[HSE06 ΔSCF] Si(001) with an overlayer of SiO₂ (model 2), Si atom (bonded to 1 O at 1.66 Å and 3 Si at 2.33 to 2.47 Å; 1.4 Å from the defect's centre; 0.3 Å into the amorphous SiO2 from the interface) at an O vacancy (charge 0; 1.4 Å into the amorphous SiO2 from the interface) in a stack (remark: atoms' shifts narrowly missed their lab check; one small model of the interface; the frozen core made Si's shifts 12% too large in test molecules; includes this model's interface dipole): core-level Si 2p binding-energy shift (relative to the mean line inside the Si without the defect) = 1.22 eV
[HSE06 ΔSCF on r²SCAN geometries] c-silicon, pair made of a substitutional aluminum atom and a substitutional gallium atom (Al_Si–Ga_Si), charge 0, atom: Si with 3 Si at 2.34 to 2.37 Å and 1 Al at 2.40 Å, 2.4 Å from the defect (remark: such values missed their lab check; one k-point can split like atoms by about 0.3 eV; the frozen core may make Si's shifts 10 to 20% too large): core-level Si 2p binding-energy shift (relative to the perfect crystal) = -0.44 eV
[HSE06 ΔSCF] SiO₂ on the polar planes of SiC (4H polytype, model 4), Si atom (bonded to 4 O at 1.63 to 1.64 Å; 5.1 Å into the amorphous SiO2 from the interface at the Si face (0001) of 4H-SiC) in a stack (remark: atoms' shifts narrowly missed their lab check; one small model of the interface; the frozen core made Si's shifts 12% too large in test molecules; includes this model's interface dipole): core-level Si 2p binding-energy shift (relative to the mean line inside the 4H-SiC) = 3.06 eV